With PBEsol on r2SCAN geometries, we obtain for the recoil ejection of H from the surface of (0001) surface of β-Si3N4 bearing 6.0 OH and 6.0 NH per nm² (H bonded to 1 surface N atom and 0.69 Å lower than the highest atom, initial velocity along the outward normal, 1.50 nm² supercell, T = 0 K) (remark: not checked against measurements) a neutral H removal energy at frozen geometry of 5.01 eV.

Calculations on a B-site vacancy next to C at the B position in h-BN [P63/mmc] (at the measured lattice, charge 0, spin 1, about Cs symmetry, nucleus: N with 3 B at 1.44 to 1.46 Å, 2.39 Å from the atom with the most spin) with r2SCAN on HSE06 geometries (remark: not fully relaxed; the sign means little, as η is near 1) yield a ¹⁴N NQCC of 0.32 MHz.

With DFT (r2SCAN), we obtain for an O atom (neighbours Ga at 1.91 Å (which has 4 O), Zn at 2.01 Å (3 O), Zn at 2.01 Å (4 O), Zn at 2.01 Å (4 O); 2.94 Å from the defect) at an O vacancy holding one H (charge +1; as H on metal; the missing O was bonded to 1 Ga and 3 Zn; nearest metals Zn at 1.7 Å, Zn at 2.3 Å, Zn at 2.5 Å, Zn at 2.6 Å and Ga at 3.3 Å) in amorphous Ga-Zn oxide (Ga:Zn = 1:2) (remark: such values missed their lab check; a learned potential made the glass; includes a lasting rearrangement of the glass) a ¹⁷O quadrupole coupling C_Q (eQV_zz/h) of 2.13 MHz and a quadrupole asymmetry parameter η of 0.75.

Calculations on C on O's site with added H near the interface of amorphous HfO2 on amorphous In3GaZn2O8 (2.5 Å into the amorphous In3GaZn2O8 from interface 1) with HISS (remark: one site in one model; includes a wider rearrangement of the stack; not checked against measurements) yield an energy required to remove the H atom to a free neutral atom at fixed defect charge +1 of 3.12 eV and an energy required to remove the H atom to a free neutral atom at fixed defect charge 0 of 3.30 eV.

Calculations on Rh_5 on fully CH3-terminated Si(111) (one CH3 on each top Si atom) (most stable cluster geometry obtained, surface reaction not included) with DFT (PBEsol) (remark: the same calculation in r2SCAN+rVV10 missed its lab check; may include a change of the surface itself; an atom lies within the surface; the lowest form lies wholly beneath the top layer; a much lower form may have been missed; the flat form isn't level) yield a binding energy per atom relative to isolated adatoms (positive = bound) of 0.86 eV and an adatom detachment energy (one atom, final state an isolated adatom) of 1.04 eV.

Calculations on an O atom (neighbours Ga at 2.01 Å (which has 5 O), In at 2.16 Å (5 O), In at 2.24 Å (4 O), In at 2.34 Å (6 O); 2.62 Å from the defect) at an O vacancy (charge +2; the missing O was bonded to 2 In and 1 Ga; nearest metals In at 2.3 Å, In at 2.4 Å, Ga at 3.3 Å, In at 3.4 Å and In at 3.6 Å) in indium gallium oxide (amorphous, 1 In per 1 Ga) (1 eV line broadening, absolute energy scale set by the measured peak of ZnO) with r2SCAN with a full core hole (remark: such values missed their lab check; a learned potential made the glass) yield a X-ray absorption onset E_onset at the O K edge (0.25 Mb criterion) of 531.78 eV, an O K-edge absorption centroid position in the 528–548 eV window of 538.16 eV, an oxygen K-edge absorption peak energy (1st of 2 peaks) of 533.0 eV and an O K-edge NEXAFS peak energy (2nd peak out of 2) of 539.2 eV.

With rev-vdW-DF2, we obtain for the dissociation of adsorbed HCHO into adsorbed CH2 and O on CH2CHCHCH2-precovered Ru(0001) (2.0 CH2CHCHCH2 per nm²) (surface cell area 1.02 nm²) (remark: this method missed its lab check on clean surfaces' barriers; any barrier to entering the layer is left out) an apparent activation energy relative to the gas-phase reactant of -0.54 eV.

Calculations on an O atom (neighbours Ga at 1.82 Å (which has 4 O), Ga at 1.84 Å (4 O), In at 2.52 Å (6 O)) in indium gallium oxide (amorphous, 1 In per 2 Ga) (quenched sample no. 7, free of defects, convolved with a 1 eV broadening function, energies calibrated on the observed peak of ZnO) with r2SCAN with a full core hole (remark: not checked against measurements; a learned potential made the glass) yield an O K-edge absorption cross section at the 1st of 2 peaks of 0.93 Mb and an O K-edge absorption cross section at the 2nd of 2 peaks of 1.20 Mb.

With DD-PBE0 on HSE06 geometries, we obtain for the P–vacancy pair in Ge (at the measured lattice, charge 0, spin 1/2, about Cs symmetry, nucleus: Ge with 4 Ge at 2.44 to 2.48 Å, 2.48 Å from the atom with the most spin, mean of 2 alike) (remark: probably depends on the cell's size; sensitive to the k-mesh; rough, as it's sensitive to the k-mesh; the isotropic part lacks core polarization) an isotropic ⁷³Ge hyperfine constant of -6.76 MHz and a ⁷³Ge axial hyperfine parameter b (defined by A∥ = a + 2b) of -2.11 MHz.

With r2SCAN+rVV10, we obtain for the band of the Si-O stretch of OH bonded to Si (the lower in wavenumber of 2 such; one mode per cell) at the reacting site after the step O-H* + SiMe3(NC4H8) → O-SiMe2(NC4H8)* + CH4 on amorphous SiO2 surface carrying 4.1 × 10¹⁴ OH/cm² (cell area 1.5 nm²) (remark: not checked against measurements; one small patch, and a learned potential made the glass; the product may have lower forms) an out-of-plane IR intensity per cell of 4.3 km/mol.

With optB86b-vdW on r2SCAN geometries, we obtain for Ge at the Nb position in hexagonal Nb1 Si2 [P6222] (remark: not checked against measurements) a defect formation energy of dissolved Ge, chemical potentials fixed by bulk Ge and bulk Nb of 4.68 eV.

With r2SCAN+rVV10, we obtain for the band of the Mo-O stretch of O bonded to Mo (one mode per cell) at the reacting site after the step N-H* + MoO2Cl2 → N-MoO2Cl* + HCl on aminated monoclinic HfO2(001) with surface densities of 3.8 bridging NH2/nm² and 3.8 bridging OH/nm² (cell area 1.1 nm²) (remark: such values missed their lab check in r2SCAN+rVV10; the product may have lower forms) a harmonic vibrational wavenumber ν̃ of 1019 1/cm and a harmonic frequency ω of the deuterated analog (D for H) of 1017 1/cm.

Calculations on Pt on Al's site in InAl7N8 [Cm] (an ordered alloy, on the 2a site with 4 N neighbours at a mean 1.91 Å, with the pure elements as reservoirs) with hybrid DFT (HSE06) (remark: a hybrid suits this metal reservoir poorly; not checked against measurements) yield a formation energy with the Fermi level at midgap of 7.31 eV, a defect charge state q (EF at midgap) of 0.00 e, a formation energy E_f of the defect with charge +2 for a Fermi level at the top of the valence band of 5.60 eV, a formation energy E_f of the defect with charge +1 for a Fermi level at the top of the valence band of 5.99 eV, a formation energy E_f of the defect with charge 0 for a Fermi level at the top of the valence band of 7.31 eV and a formation energy E_f of the defect with charge -1 for a Fermi level at the top of the valence band of 9.74 eV.

Calculations on vanadium at the Hf position in tetragonal Hf1 O4 Si1 [I41/amd] (total magnetization (μB): 1 for q = 0, 2 for q = -1) with HISS + one-dimensional multiphonon theory with HSE06 coupling (remark: the carrier changes its orbital on the way; from an extrapolated curve; other routes probably dominate; depends on where the coupling is taken; such values missed their lab check badly, and real capture can be far faster) yield a σp(T = 300 K) for direct multiphonon capture of a hole at a defect of charge -1 of 6e-22 cm².

With harmonic transition-state theory on RPBE//rev-vdW-DF2, we obtain for the reaction Mo(N(CH3)2)4* → Mo(CH3NCH2)(N(CH3)2)3* + H* on Mo(110) precovered with 5.7 CH3 per nm² (surface cell area 1.75 nm²) (remark: may be too fast, as any rise to the separated fragments isn't counted; the reactant is unbound in this method, so this means little) a base-10 logarithm of the forward reaction rate constant in s⁻¹ at 200 °C of 9.2, a base-10 logarithm of the forward reaction rate constant in s⁻¹ at 300 °C of 9.8 and a base-10 logarithm of the forward reaction rate constant in s⁻¹ at 400 °C of 10.2.

With optB88-vdW//rev-vdW-DF2, we obtain for SiHCl2(ads) on Si-terminated t-MoSi2(112) (F precoverage = 14.5 nm⁻²) (surface cell area 1.24 nm²) (remark: the same calculation in rev-vdW-DF2 missed its lab check on clean surfaces; the surface itself rearranges; the layer rearranges into a higher form than its reference, and a lower one may exist; an adsorbed state may be short-lived; the layer has a lower arrangement that the search missed; may include a further rebuilding of the surface) a formation energy w.r.t. HCl(g) + SiH4(g) + H2(g) of -1.54 eV and a shift in adsorption energy vs. the clean surface (positive if weaker) of 1.19 eV.

With r2SCAN ΔSCF on r2SCAN+rVV10 geometries, we obtain for an N atom (in C11H24HfN3; bonded to 2 C and Hf; N-C 1.43 to 1.44 Å, N-Hf 2.10 Å) of reacted HfCp(NMe2)3 (turned into C11H24HfN3 (with H from the slab, on O)) on hydroxylated monoclinic ZrO2(-111), with 4.5 bridging OH per nm² (coverage 0.75 per nm²) (remark: not checked against measurements; other products may be lower) a N 1s CLS referenced to N bonded to 2 C and Hf in free CpHf(NMe2)3, average of 3 like atoms of -0.85 eV, an initial-state term of the N 1s BE shift, ref. N bonded to 2 C and Hf in gaseous HfCp(NMe2)3 (average of 3 such atoms) of 0.07 eV and a final-state (screening) part of the N 1s shift relative to N bonded to 2 C and Hf in gaseous HfCp(NMe2)3, a mean over 3 such atoms of -0.92 eV.

Calculations on an isolated Au adatom at the A-type step (square microfacet) of Zn(0001) with transition-state theory on r2SCAN+rVV10 (remark: this method missed its lab check on barriers; probably depends on the cell's size; the prefactor is assumed, and may be tenfold off; only a scale, as the barrier is under 3 kT) yield a Γex per path for step descent at 25 °C of 6.1e+11 s⁻¹, a Γex per path for step descent at 100 °C of 7.1e+11 s⁻¹, a Γex per path for step descent at 250 °C of 8.4e+11 s⁻¹ and a Γex per path for step descent at 400 °C of 9.2e+11 s⁻¹.

Calculations on Cu_In at the In core of the 90° Shockley partial dislocation in cubic In1 P1 [F-43m] (Burgers vector 1/6⟨112⟩, line along ⟨110⟩, glide plane (111), core structure: glide set, with the double-period reconstruction, one defect per 16.7 Å of line) with dielectric-dependent r2SCAN hybrid on r2SCAN geometries (remark: the same calculation in r2SCAN missed its lab check in Si) yield a dislocation binding energy (positive = attractive), EF at 64% of the gap above the VBM, charge 0 at the core and -2 in the bulk of 1.14 eV.

Calculations on HfO2 with the monoclinic P21/c structure, N incorporated on 3.12% of anion sites, O-site vacancies (1.56%) providing charge compensation (Hf32O61N2 cell, energetically most favorable orientation of this phase when held to the polar phase's (111) plane at +2% equibiaxial strain) with DFT (LDA) (remark: not checked against measurements) yield an energy relative to the polar orthorhombic Pca2_1 film of -18.8 meV per formula unit.

With DFT (r2SCAN), we obtain for an interstitial F atom in cubic C1 V1 [Fm-3m] (most stable configuration, F on the site of a displaced C atom, 6 V and 4 C neighboring F, host C left off lattice positions, F from HF with H2 evolution) (remark: not checked against measurements; run without spin, though r2SCAN would give the crystal moments) an energy of solution ΔE_sol (ZPE not included) of 2.71 eV and an E_sol (with ZPE) of 2.65 eV.

With hybrid DFT (HSE06), we obtain for Ta at the Hf position next to N at the O position in ordered Hf0.5Zr0.5O2 [Pc] (atomically ordered alloy, global-minimum geometry for each charge state q) (remark: the supercell may bias an open shell's anisotropy; not checked against measurements) a minimum eigenvalue of the elastic dipole tensor P(q = -1), electron chemical potential at the VBM (positive for a defect that expands the host) of -2.4 eV, a P2 (principal elastic dipole components ordered P1 ≤ P2 ≤ P3, positive = expansive), q = -1, EF = E_VBM of 3.1 eV and a maximum eigenvalue of the elastic dipole tensor Pij for q = -1 and EF = E_VBM (positive = expansive) of 4.3 eV.

Calculations on an O atom (bonded to 4 In; 3.91 Å from the defect) at interstitial H (charge +1; as a hydroxyl; nearest metals Ga at 2.2 Å, In at 2.6 Å, In at 3.0 Å, Ga at 3.1 Å and In at 3.2 Å) in indium gallium oxide (amorphous, 3 In per 1 Ga) with LAK on r2SCAN geometries (remark: such values missed their lab check; a learned potential made the glass) yield a ¹⁷O quadrupole coupling C_Q (eQV_zz/h) of -2.93 MHz.

With hybrid DFT (HSE06), we obtain for Si at the Ga position next to Ca at the Ga position in monoclinic Ga2O3 (charge-state-specific ground-state geometry) (remark: not checked against measurements) a change in defect formation energy at -1.5% volumetric strain under hydrostatic deformation, charge state 0 of 130 meV, a change in defect formation energy at +1.5% volumetric strain under hydrostatic deformation, charge state 0 of -132 meV, a ΔE_form (-2% biaxial strain, (001) plane, q = 0) of 322 meV, a ΔE_form (+2% biaxial strain, (001) plane, q = 0) of -347 meV, a strain-induced shift in formation energy for charge state q = 0, uniaxial stress along [100], ε = -1% of 49 meV and a strain-induced shift in formation energy for charge state q = 0, uniaxial stress along [100], ε = +1% of -50 meV.